Calculated properties

CdZnGa4O8 [F-43m], +2% uniaxial strain along [001] by GFN1-xTB (tight binding) => mean atomic volume 11.9 Å³ per atom